First-principles data

BaSnNbN3 (barium tin niobium nitride) (P2_1/c) | DFT-r2SCAN | formation enthalpy -0.87 eV atom⁻¹
BaHgSnTe4 (barium mercury tin telluride) (Fdd2), (210) face | r²SCAN+rVV10 (remark: perhaps lowered by a distortion) | surface energy σ 0.45 J m-2
Fe2CuBe2Al (P4/mmm), (103) surface | DFT-r2SCAN | surface energy σ 1.98 J m-2
CuPO4 (P2_1/c), NSP calculation | DFT-HSE06 | calculated electronic band gap 2.17 eV
Cu2SiO4 (P4/nmm) | r²SCAN+U | V/N 11.8 A^3/atom
Pd7RhSe8 (palladium rhodium selenide) (P-4) | DFT-r2SCAN | magnetization M 0.00 μB/atom
Cs4NaPbNS3 (P1) | DFT-r2SCAN | V/N 36.0 A^3/atom
Au2RuSe3 (gold ruthenium selenide) (P2_1) | r²SCAN+rVV10 | formation enthalpy -0.03 eV atom⁻¹
AlTaWO7 (P-1) | r²SCAN+rVV10 | V/N 10.6 A^3/atom
Pt4Au5P (platinum gold phosphide) (P-42m) | DFT-r2SCAN | magnetization M 0.00 μB/atom
Fe2NbSb (iron niobium antimonide) (P4/mmm) | r²SCAN+rVV10 | ρ 8.64 g/cm^3 | E_hull (compound itself excluded from the hull) 327 meV/atom | crystal binding energy relative to isolated atoms 4.73 eV atom⁻¹ | total density of states (TDOS) at EF 0.47 per eV per atom
Na4CdO3 (sodium cadmium oxide) (P2_1/c) | DFT-HSE06 | calculated min. direct gap 2.61 eV | calculated electronic band gap Eg with SOC included 2.60 eV
Co2Mn3SiO10(OH)2 (Pm) | r²SCAN+rVV10 | formation enthalpy -1.87 eV atom⁻¹
intermetallic Ti4Mn2InAl (P-4m2), (211) face | DFT-r2SCAN | surface energy σ 1.99 J m-2
Zr6NS5O21F15 (P1) | DFT-r2SCAN | calculated electronic band gap 2.24 eV
HgNi3O4 (P-3m1) | r²SCAN+U | magnetization M 0.00 μB/atom
SrCuGaN2 (P3m1) | DFT-r2SCAN | V/N 13.3 A^3/atom
La2Cu2O5 (lanthanum copper oxide) (P2/c) | r²SCAN+U | maximum on-site magnetic moment 0.61 Bohr magnetons | saturation magnetisation μ_0M_s 0.00 T | magnetic energy difference ΔE = E_other − EFM (lowest-energy other order) -120 meV per magnetic atom
Ti3Nb2Fe3Ru2Sb5 (Imm2) | DFT-PBEsol | formation enthalpy -0.40 eV atom⁻¹
Li2Nb3O3 (lithium niobium oxide) (Cm) | DFT-r2SCAN | ρ 6.33 g/cm^3 | E_hull (compound itself excluded from the hull) 54 meV/atom | crystal binding energy relative to isolated atoms 5.80 eV atom⁻¹ | total density of states (TDOS) at EF 0.29 per eV per atom
LiNbO3-type lead nickelate, (01-15) face | DFT-r2SCAN | surface energy σ 1.16 J m-2
Li24Zr6O19(O2)5 (P1) | r²SCAN+rVV10 | formation enthalpy -2.44 eV atom⁻¹
intermetallic ScMnNi (Imma) | DFT-r2SCAN | ρ 5.85 g/cm^3 | E_hull (compound itself excluded from the hull) -19 meV/atom | crystal binding energy relative to isolated atoms 4.32 eV atom⁻¹ | total density of states (TDOS) at EF 0.57 per eV per atom
intermetallic Rb2AuSn (I-4c2) | DFT-r2SCAN | V/N 38.4 A^3/atom
NiGaSbS4 (P21/m) | a learned potential, on a structure that the potential relaxed and DFT didn't | mean atomic volume of the structure optimised with a machine-learned potential and not with DFT 22.08 A^3/atom | MLIP formation energy (MLIP-relaxed structure, no DFT relaxation) -0.464 eV atom⁻¹ | machine-learned force field energy above the hull of competing phases (MLFF-optimised geometry, not optimised by DFT) 103 meV/atom
ZrMnP2S (Pbcm) | r²SCAN+rVV10 | calculated electronic band gap 0.00 eV
LaAl4Si3 (lanthanum aluminum silicide) (Cmcm) | DFT-r2SCAN | ρ 3.58 g/cm^3 | E_hull (compound itself excluded from the hull) 65 meV/atom | crystal binding energy relative to isolated atoms 4.26 eV atom⁻¹ | total density of states (TDOS) at EF 0.35 per eV per atom
Zn4Te3Se (I-42m) | r²SCAN's bands and phonons, by Fröhlich's formula | larger of the electron and hole Fröhlich coupling constants, using r2SCAN phonons 0.6
Ca2TiO4 (calcium titanium oxide) (Pbam) | DFT-r2SCAN | bulk modulus B0 143 GPa
Mn2Sc2S5 (manganese scandium sulfide) (Cm) | r²SCAN+rVV10 | ρ 3.17 g/cm^3 | E_hull (compound itself excluded from the hull) 19 meV/atom | crystal binding energy relative to isolated atoms 5.13 eV atom⁻¹
V8GaC4 (vanadium gallium carbide) (C2/m), (40-1) face | DFT-r2SCAN | surface energy σ 2.63 J m-2
BaMn3Se4 (barium manganese selenide) (Cmcm) | DFT-r2SCAN | magnetization M 0.00 μB/atom